formula	system	functional	θ_max(Br–In–N) [deg]
gaseous InBr3(py)⁺	doublet, cation of: tribromo(pyridine)indium	ωB97X-D3(BJ)	111